Task: estimate the r2SCAN meta-GGA result for LiSiBO₄ (space group P1).
Answer: r2SCAN-calculated ε_inf 2.61

Task: estimate the r2SCAN meta-GGA result for K₂CdN₁₂ (space group C222).
Answer: r2SCAN-calculated ε_inf 2.44

Q: What does r2SCAN meta-GGA give for ilmenite-type sodium metaniobate (space group R3̄)?
A: The r2SCAN-calculated ε_inf is 3.69.

Task: estimate the r2SCAN meta-GGA result for PtPbF₆ (space group R3̄).
Answer: r2SCAN-calculated ε_inf 3.47

Task: estimate the r2SCAN meta-GGA result for NbS₄ (space group P1̄).
Answer: r2SCAN-calculated ε_inf 7.05

Task: estimate the r2SCAN meta-GGA result for LiLuMo2O8 (space group I-4).
Answer: r2SCAN-calculated ε_inf 4.18

Task: estimate the r2SCAN meta-GGA result for AgCsCl₂ (space group P4/mbm).
Answer: r2SCAN-calculated ε_inf 2.99

Task: estimate the r2SCAN meta-GGA result for BiTeF (space group P6₃mc).
Answer: r2SCAN-calculated ε_inf 8.48

Task: estimate the r2SCAN meta-GGA result for La₂RbAsS₂ (space group P3̄m1).
Answer: r2SCAN-calculated ε_inf 6.33

Q: What does r2SCAN meta-GGA give for K3Sc2GaO6 (space group C2/m)?
A: The r2SCAN-calculated ε_inf is 3.60.

Q: What does r2SCAN meta-GGA give for rhombohedral cesium tribromogermanate (space group R3m)?
A: The r2SCAN-calculated ε_inf is 5.07.

Task: estimate the r2SCAN meta-GGA result for Be₂KH₅ (space group C2).
Answer: r2SCAN-calculated ε_inf 2.72

Q: What does r2SCAN meta-GGA give for Tl₃AsS₃ (space group R3m)?
A: The r2SCAN-calculated ε_inf is 8.98.

Q: What does r2SCAN meta-GGA give for barium beryllium fluoride (space group Pnma)?
A: The r2SCAN-calculated ε_inf is 2.21.

Q: What does r2SCAN meta-GGA give for AgCsH₂ (space group I4/mcm)?
A: The r2SCAN-calculated ε_inf is 3.66.

Task: estimate the r2SCAN meta-GGA result for Ba2CaTeO6 (space group Fm-3m).
Answer: r2SCAN-calculated ε_inf 3.69